Computed values

Q: What does HSE06-D3(BJ)//r2SCAN+rVV10 give for the reaction Ge (second layer) + Si (top layer) → Ge (top layer) + Si (second layer) (direct exchange between the top two layers; the two bonded atoms swap places directly, with no adatom or vacancy to help) on 2×1 reconstruction of the clean Si(001) surface (2.36 nm² cell) (remark: not checked against measurements; a bare dimer is flat rather than buckled in some state)?
A: The reaction energy is -0.08 eV and the reaction energy (to the product, at the best site found) is -0.31 eV.

Task: estimate the r2SCAN on HSE06 geometries result for a W-on-Si substitution in 4H-SiC (4H polytype, charge -1, spin 3/2, on the hexagonal site of Si, about C3v symmetry, nucleus: C with 3 Si at 1.84 to 1.85 Å and 1 W at 2.09 Å, 2.09 Å from the atom with the most spin).
Answer: net spin on the atom (in its Voronoi cell) 0.102 electrons

Q: What does r2SCAN+rVV10 give for Ca and Ti co-doped wurtzite GaN (16.7% and 16.7% of cation sites, respectively) ((0001) film at +2% biaxial strain, one quasi-random Ga32Ca8Ti8N48 cell)?
A: The effective coordination number of Ga is 3.9, the mean bond length of Ga is 1.970 Å, the effective coordination number of Ca is 4.1, the mean bond length of Ca is 2.305 Å, the effective coordination number of Ti is 3.8 and the mean bond length of Ti is 1.938 Å.

Q: What does r2SCAN-D4//ωB97X-D3(BJ) give for the reaction CH$_{2}$NH$_{2}$(g) + e⁻ → NH$_{2}$CH⁺(g) + H(g) + 2e⁻ (parent molecule: aminomethyl radical) (remark: not checked against measurements)?
A: The thermochemical threshold energy at 0 K is 11.28 eV.

Q: What does r²SCAN give for V_OH defect (one H inside an O vacancy) in a-In-Ga-Zn-O with In:Ga:Zn = 2:1:2 (charge -1, with H bonded to In at 1.74 Å, and 2.67 Å from the nearest O) (remark: a learned potential made the glass; this method's wavenumbers just missed their lab check)?
A: The highest harmonic wavenumber of H is 1743 cm-1 and the Bader charge of H is -0.43 e.

Task: estimate the LDA on r2SCAN+rVV10 geometries result for a free-standing fluorite (Fm-3m) CeO$_{2}$(110) slab with 8 cation layers (with 2 H2O taken up on each face per 42 Å² cell) (remark: not checked against measurements; sensitive to the arrangement of H).
Answer: magnitude of the difference between its faces' vacuum levels 0.00 eV

Q: What does r2SCAN+rVV10 give for the reaction Si-H + CH3OH → Si-OCH3 + H2 of one molecule with one Si-H bond in hydrogenated amorphous silicon carbonitride (SiCN:H) with 39% H (modelled as Si36N22C28H54) (at one 1.49 Å bond picked for a low transition state, with the attacked Si bonded to 1 H, 2 N and 1 C, and the leaving H to 1 Si, before the molecule comes) (remark: the glass is a bond-switching model)?
A: The Bader charge of the attacked Si is 2.89 e and the Bader charge of the leaving H is -0.69 e.

Q: What does transition-state theory on rev-vdW-DF2//r2SCAN+rVV10 give for the reaction CH3* + H* → CH4(g) (recombinative desorption) at two bonded surface atoms (Sc-CH3 and N-H) on otherwise clean GaN(10-10) (1.32 nm² cell) (remark: r2SCAN+rVV10 missed its lab check on barriers)?
A: The log10 of the rate constant of crossing the barrier in s⁻¹ (700 °C) is 8.1, the log10 of the rate constant of crossing the barrier in s⁻¹ (900 °C) is 8.8 and the log10 of the rate constant of crossing the barrier in s⁻¹ (1100 °C) is 9.3.

Q: What does r2SCAN+rVV10 give for TiO$_{2}$ (anatase, 8 f.u.) with Ti partially replaced by 1 Zn and 1 W (lowest arrangement found, stress-free) (remark: this method missed its lab check; these methods wrongly put other TiO2 phases below rutile)?
A: The energy relative to the rutile phase is -1.1 meV per formula unit.

Q: What does binary-encounter-Bethe (BEB) theory on Hartree-Fock orbitals with an ωB97M-V threshold give for gaseous SiH2BrI (name: bromoiodosilane) (remark: not checked against measurements)?
A: The electron-impact ionization rate coefficient (Maxwellian electrons, kT = 2 eV) is 5.2e-16 m³/s, the electron-impact ionization rate coefficient (Maxwellian electrons, kT = 3 eV) is 4e-15 m³/s, the electron-impact ionization rate coefficient (Maxwellian electrons, kT = 5 eV) is 2.4e-14 m³/s and the electron-impact ionization rate coefficient (Maxwellian electrons, kT = 10 eV) is 1.1e-13 m³/s.

Task: estimate the a collision-limit estimate on ωB97M-V//PBE0-D3(BJ) result for the gas-phase reaction Cr(CO)6 → Cr(CO)5 + CO (remark: not checked against measurements).
Answer: log10 of an upper bound on the high-pressure rate constant in s⁻¹ (200 °C) 1.1, log10 of an upper bound on the high-pressure rate constant in s⁻¹ (300 °C) 4.2 and log10 of an upper bound on the high-pressure rate constant in s⁻¹ (400 °C) 6.4

Task: estimate the HSE06 result for P on O's site in monoclinic HfO2 (space group P21/c) (on the O site with 3 Hf neighbours at a mean 2.08 Å, net spin 1 μB at charge +6 and 0 μB at charge +5, in a metastable form at charge +5) (remark: it has rearranged away from the named sites; one charge is never the lowest (negative U); an unsure charge correction; such energies were too low in their lab check).
Answer: vertical emission energy if radiative (electron capture at charge +6) 2.14 eV